DFT results

sublimation 1/2 Al2(C11H23NO3)2(Me)2(s) → AlC12H26NO3(g) (C11H23NO3 has SMILES COCCN(CC(C)(C)[O-])CC(C)(C)[O-]), molecular crystal, space group P-1, Z = 1 in the primitive cell by r²SCAN+rVV10//rev-vdW-DF2 (remark: the same calculation in rev-vdW-DF2 missed its lab check on differences between like compounds) → sublimation energy at 0 K without ZPE 202.7 kJ mol⁻¹, molar sublimation enthalpy Δ_subH_m(298 K) 195.8 kJ mol⁻¹
clean W(110), C atom (in C8H10O2Ru; bonded to O and Ru, and to 3 W of the surface; one of 2 alike) of the adsorbed product of the step Ru(dmbd)(CO)3 → Ru(dmbd)(CO)2* + CO* (dmbd = 2,3-dimethylbutadiene), at a coverage of 0.88/nm² by PBEsol ΔSCF on r²SCAN+rVV10 geometries (remark: its lab check passed, but had no case like this; the product may have lower forms) → C 1s BE (vs. EF, one-point calibration to experiment) 284.65 eV
amorphous Ga-Zn-O with Ga:Zn = 1:1, O atom (bonded to 2 Ga and 1 Zn; 3.80 Å from the defect) at interstitial H (charge -1; as a hydroxyl; nearest metals Zn at 2.4 Å, Zn at 2.4 Å, Zn at 2.5 Å, Zn at 2.6 Å and Ga at 2.7 Å) by LAK on r²SCAN geometries (remark: such values missed their lab check; a learned potential made the glass; metals trap two of the electrons; includes a lasting rearrangement of the glass) → nuclear quadrupole coupling constant C_Q of ¹⁷O 4.65 MHz
GaSb (gallium antimonide) in F-43m, (001)[100] shear loading, all other σij = 0 by DFT-r2SCAN → shear modulus G at small strain 43 GPa
amorphous Ga-Zn-O with Ga:Zn = 5:1, O atom (bonded to 3 Ga at 1.84 to 2.02 Å), quenched structure 5, no defects by LAK on r²SCAN geometries (remark: such values missed their lab check; a learned potential made the glass) → nuclear quadrupole coupling constant C_Q of ¹⁷O 4.16 MHz
GaSb (F-43m) at 6.25% Sn occupancy of the Ga site (1.1×10²¹ Sn atoms per cm³), neutral dopants in a periodic supercell, lattice constants fixed at the undoped r2SCAN+rVV10 values, without SOC by DFT-r2SCAN (remark: not checked against measurements) → doped-to-undoped band velocity ratio at the Fermi surface, corrected for supercell band folding 1.01, spectral weight of the band crossing EF after unfolding 86 %, Sn-projected weight of the band at EF 8.4 %, fraction of the band on the replaced host atom prior to doping, at the Fermi surface 2.9 %
the reaction Ni(Cp)* + H* → Ni* + CpH* on Ni/Si-terminated NiSi(010) (axes b < a < c) by rev-vdW-DF2 (remark: this method missed its lab check; the surface itself rearranges; the saddle is only one stage's, and another may be higher; DFT didn't follow the whole path) → ΔE‡ from the separately adsorbed reactants 0.87 eV
zinc-blende GaP in F-43m, Mg on Ga's site next to O on P's site, charge 0, C3v symmetry by RPBE at r²SCAN's lattice (remark: the cell may be too small) → length of the Mg–O bond at the defect center in a supercell of 64 lattice sites with single-k-point sampling 2.080 Å